Simulation summary

We ran HSE06 on monoclinic SrGaTaO5 in C2/c (+1.5% uniaxial strain along [010]) and found that its computed energy band gap is 5.16 eV.

When monoclinic Sn3Ge7Si2 in Cm is calculated with r2SCAN, the density of states within about 0.4 eV of the Fermi energy is 0.087 states/eV per atom.

When monoclinic Ge4Se3Te in Pm (-0.8% uniaxial strain along [010]) is calculated with GW (G0W0@r2SCAN), the computed Eg^dir is 1.280 eV.

We ran r2SCAN on tetragonal Mn2Pd3 in I4/mmm (spins up-up-down) and found that its density of states within about 0.4 eV of the Fermi energy is 0.373 states/eV per atom, its electron spin polarization in an energy window around EF is -3.89 %, its highest spin moment of any atom is 4.171 μ_B and its ΔE vs. the calculation with initially parallel spins is -33.46 meV per Mn atom. In the lab, Mn2Pd3 (phase not stated) shows an ordered moment of 4.3 μB (for Mn, neutron diffraction).